DFT results

Compound & Space group & System & Method & Remark & Isotropic ¹¹⁵In hyperfine coupling a [MHz] & Axial ¹¹⁵In hyperfine coupling b (A∥ = a + 2b) [MHz] \\
\hline
bixbyite diindium trioxide & - & point defect Tc_In, charge +3, spin 1/2, on the In site with 6 O at a mean 2.19 Å, about C2 symmetry, nucleus: In with 5 O at 2.12 to 2.18 Å, 3.49 Å from the atom with the most spin, mean of 2 alike & r2SCAN on HSE06 geometries & the isotropic part lacks core polarization & 40.8 & 1.11 \\
zinc-blende indium monophosphide & F4̄3m & B_In–Hᵢ center, charge 0, spin 1/2, about C3v symmetry, nucleus: In with 4 P at 2.55 to 2.58 Å, 6.67 Å from the atom with the most spin, mean of 3 alike & DD-PBE0 on HSE06 geometries & this charge is never the stable one; the isotropic part lacks core polarization & 69.6 & 3.96 \\